Simulation summary

A surface W atom (bonded to 10 W, and to Si and C of the adsorbate; 0.1 Å above the adsorbate-free surface's top heavy atom) beside the adsorbed product of the step SiMe3* → SiMe2* + Me* (earlier: SiMe3(NMe2) dissociates at its bond to NMe2) on W(110) (clean surface) (coverage 0.88 per nm²) was studied in PBEsol ΔSCF on r²SCAN+rVV10 geometries (remark: its lab check passed, but had no case like this; the product may have lower forms), where its core-level W 4f7/2 binding energy (from the Fermi level, calibrated to one measured line) equals 31.26 eV and its core-level W 4f7/2 binding-energy shift (relative to the substrate's own line) equals -0.13 eV. Within PBEsol ΔSCF on r²SCAN+rVV10 geometries, a Cl atom (bonded to Si; accepting 2 H bonds from O) of intact adsorbed SiH2Cl2 on a-Al2O3 with OH coverage of 7.2 nm⁻² (coverage 0.90 per nm²) (remark: not checked against measurements; one small patch, and a learned potential made the glass; the surface is metastable, as it has a lower form; a bond of the surface opens) is found to have a core-level Cl 2p3/2 binding-energy shift (relative to Cl bonded to Si in gaseous SiH2Cl2) of -2.89 eV. Within transition-state theory on r²SCAN+rVV10, MoO2Cl2 adsorbed on a full inhibitor layer of acetylacetone (enol) (bound by Hacac → C5H7O2* + ½ H2; 2.4 per nm²) on bare Pt(111) (1.67 nm² cell, gas at 10 Pa) (remark: not checked against measurements; with estimated vibrations) is found to have a log10 of the equilibrium fractional coverage by the intact molecule, ignoring reactions (400 °C) of -8.0. Within r²SCAN+rVV10, a freestanding ZrO2 membrane with (001) faces and 6 cation layers, derived from the polar oIII polymorph (Pca2_1) (polar axis c, 1×2 cell, with 3 × (F⁻ added on the positive face and O replaced by F on the negative face) per 53 Å² cell) (remark: not checked against measurements) is found to have a mean cation Bader charge in cation layer 1 (counted from the polarization's positive face) of 2.67 e, a mean cation Bader charge in cation layer 2 (counted from the polarization's positive face) of 2.68 e, a mean cation Bader charge in cation layer 3 (counted from the polarization's positive face) of 2.68 e, a mean cation Bader charge in cation layer 4 (counted from the polarization's positive face) of 2.67 e, a mean cation Bader charge in cation layer 5 (counted from the polarization's positive face) of 2.68 e and a mean cation Bader charge in cation layer 6 (counted from the polarization's positive face) of 2.67 e.